Computed values

Crystal & Symmetry & Case & Method & Remark & Result \\
\hline
RbEuO$_{2}$ (rubidium europium oxide) & No. 166 & - & HSE06 & - & largest local magnetic moment (spin contribution) 5.926 μ_B \\
ordered AlSb$_{0.5}$As$_{0.5}$ & No. 164 & 2:2 superlattice & HSE06 & - & atomic volume 20.5 A^3/atom \\
Pd$_{3}$Se (palladium selenide) & No. 63 & - & r2SCAN & - & atomic volume 16.7 A^3/atom \\
MnPd$_{2}$Ge (manganese palladium germanide) & No. 63 & - & MACE-MPA-0 (machine-learned potential) & - & K$_{0}$ 124 GPa \\
MnNiSi (manganese nickel silicide) & No. 62 & - & PBEsol+DMFT & - & max. long-lived d moment (PM state) 2.431 μ_B; max. instantaneous d moment 2.888 μ_B \\
Sc$_{2}$Fe$_{2}$CoAl intermetallic & No. 12 & - & PBEsol & - & density 5.621 g/cm³; average nearest-neighbor distance 2.586 angstrom; cell parameter a 8.566 angstrom; b-axis length 4.918 angstrom; unit-cell parameter c 4.902 angstrom; interaxial angle β in the conventional cell 124.6 ° \\
TiAuGeSi & P4/nmm & - & PBEsol & - & reflectance R at λ = 589 nm 62.34 %; refractive index at 193 nm 1.299; Im(ñ) at 193 nm 2.507 \\
TaPd$_{2}$Ni intermetallic & No. 139 & - & PBEsol & - & enthalpy of formation -0.44 eV atom⁻¹ \\
MnFeCo$_{6}$Ga$_{4}$ intermetallic & No. 65 & 1:1 superlattice & PET-OMat-S (machine-learned potential) & - & atomic volume 11.9 A^3/atom \\
Ni$_{3}$GaTe$_{2}$ (nickel gallium telluride) & - & sheet, bilayer, one layer rotated by 180°, Te directly above Te & r2SCAN+rVV10 & - & work function φ 4.41 eV \\
Sb2SSe2 & - & sheet, two layers, turned 180°, Se over S & r2SCAN+D3(BJ) & - & bilayer E$_{bind}$ per unit area 0.317 J m-2 \\
Mn$_{3}$Ni intermetallic & No. 187 & - & BEEF-vdW & doubtful: it includes the strain energy of another functional's geometry & enthalpy of formation 0.08 eV atom⁻¹ \\